DFT results

| formula | method | remark | result |
|---|---|---|---|
| tetragonal Nb3Si(100) on hexagonal Na3Sb(10-11) | r²SCAN+rVV10 | this method failed a lab check: work of separation | work of separation 1.34 J/m² |
| Bi(0001) on PdCoO2(01−12) (delafossite structure) | r²SCAN+rVV10 | this method failed its lab check | work of separation 0.82 J/m²; work of adhesion (at most twice the metal's surface energy) 0.62 J/m²; contact angle 0 degrees |